Li3CuGa4Si8O24 (space group #1)
functional: r²SCAN
calculated band gap: 1.64 eV